Calculated properties

- Ru$_{3}$Rh$_{3}$Co (11-20) surface (space group R3m), film thickness 6.6 Å: r2SCAN meta-GGA DOS within ~0.2 eV of E$_{F}$ 1.075 states/eV per atom, spin polarisation of the electronic states near the Fermi level -9.15 %, max. atomic spin moment m$_{s}$ 2.229 μ_B
- BaMnIn$_{3}$ (space group Pm-3m): HSE06 hybrid DFT DOS within ~0.4 eV of E$_{F}$ 0.509 states/eV per atom, spin polarisation of the electronic states near the Fermi level -9.78 %, max. atomic spin moment m$_{s}$ 3.334 μ_B
- Al$_{2}$W$_{5}$ (space group R-3m): r2SCAN+D3(BJ) cell volume per atom 15.4 Å^3/atom
- PtAl4Si (space group R-3m), (10-10) surface, 3.7 Å film: HSE06 hybrid DFT electron work function 4.60 eV
- alpha-cristobalite GeO2 (space group P41212), W substituting for Ge, 1 in 8: HSE06 hybrid DFT (remark: doubtful: it includes the strain energy of another functional's geometry) substitution energy E$_{sub}$ 1.96 eV
- Sr$_{2}$Pb (001) surface (space group Pnma), film thickness 20.2 Å: r2SCAN+SOC (remark: doubtful: it includes the strain energy of another functional's geometry) surface energy σ 0.53 J m⁻²
- Mn4CoTe6 (space group R-3): DFT (PBEsol) formation enthalpy -0.08 eV/atom
- Ti$_{2}$MoGe$_{6}$ (space group C222): DFT (PBEsol) cell volume per atom 15.2 Å^3/atom